{"formula": "α-cristobalite SiO2(101) with 4.9 single silanols per nm²", "case": "reaction O-SiH3* + iPrOH → O-SiH2(OiPr)* + H2 (co-reactant's ligand exchange; following O-H* + SiH3(NiPr2) → O-SiH3* + HNiPr2; the grafted Si is bonded to one O of the surface), 1.63 nm² cell", "xc": "HSE06-D3(BJ)//r²SCAN+rVV10 with a ωB97M-V cluster correction", "remark": "r2SCAN+rVV10 missed its lab check on barriers; a higher saddle may lie on the way", "activation barrier (from the adsorbed state) [eV]": 1.59, "transition-state energy (relative to the separated reactants) [eV]": 0.71, "reverse barrier (from the adsorbed products) [eV]": 2.16}